{"formula": "ZrNi2Ir", "sg": "P4/mmm", "xc": "DFT (r2SCAN)", "ε_2^inter(3 eV)": 25, "ε_2^inter(5 eV)": 11}
{"formula": "samarium chromium silicide (SmCr₂Si₂)", "sg": "#139", "xc": "DFT (r2SCAN)", "ε_2^inter(3 eV)": 17, "ε_2^inter(5 eV)": 7.5}
{"formula": "CoNi4Pd3", "sg": "I4/mmm", "xc": "DFT (r2SCAN)", "ε_2^inter(3 eV)": 9.0, "ε_2^inter(5 eV)": 5.1}
{"formula": "hafnium indium phosphide (Hf₃InP)", "sg": "#63", "xc": "DFT (r2SCAN)", "ε_2^inter(3 eV)": 12, "ε_2^inter(5 eV)": 10}
{"formula": "LaAuIn2", "sg": "Cmcm", "xc": "DFT (r2SCAN)", "ε_2^inter(3 eV)": 14, "ε_2^inter(5 eV)": 5.5}
{"formula": "intermetallic Ta₅Nb₅Mo₂", "sg": "#12", "xc": "DFT (r2SCAN)", "ε_2^inter(0.5 eV)": 93, "ε_2^inter(0.75 eV)": 35, "ε_2^inter(1 eV)": 17, "ε_2^inter(1.25 eV)": 14, "ε_2^inter(1.5 eV)": 15, "ε_2^inter(2 eV)": 17}
{"formula": "Ni₂YLaB₂N₂", "sg": "#99", "xc": "DFT (r2SCAN)", "ε_2^inter(0.5 eV)": 30, "ε_2^inter(0.75 eV)": 23, "ε_2^inter(1 eV)": 15, "ε_2^inter(1.25 eV)": 7.0, "ε_2^inter(1.5 eV)": 5.6, "ε_2^inter(2 eV)": 6.8}
{"formula": "strontium gold scandium sulfide (SrAuScS₃)", "sg": "#11", "xc": "DFT (r2SCAN)", "ε_2^inter(0.5 eV)": 9.9, "ε_2^inter(0.75 eV)": 16, "ε_2^inter(1 eV)": 4.0, "ε_2^inter(1.25 eV)": 1.5, "ε_2^inter(1.5 eV)": 1.4, "ε_2^inter(2 eV)": 3.2}